When RbZr3N4 [P63mc] is calculated with the learned potential PET-MAD, at its own relaxed structure and not DFT's, the equilibrium volume predicted by a machine-learned interatomic potential is 14.26 Å³ per atom, the E_f (MLIP energies, MLIP-relaxed geometries) is -1.577 eV atom⁻¹ and the energy relative to competing phases from a machine-learning potential at its own optimized geometries is 33 meV per atom. When CsLiLu2O4 [R3m] is calculated with the learned potential PET-MAD, at its own relaxed structure and not DFT's, the equilibrium volume predicted by a machine-learned interatomic potential is 15.05 Å³ per atom, the E_f (MLIP energies, MLIP-relaxed geometries) is -2.992 eV atom⁻¹ and the energy relative to competing phases from a machine-learning potential at its own optimized geometries is 54 meV per atom. We ran the learned potential PET-MAD, at its own relaxed structure and not DFT's on HfBeSb [Cmcm] and found that its equilibrium volume predicted by a machine-learned interatomic potential is 17.65 Å³ per atom, its E_f (MLIP energies, MLIP-relaxed geometries) is -0.347 eV atom⁻¹ and its energy relative to competing phases from a machine-learning potential at its own optimized geometries is 117 meV per atom.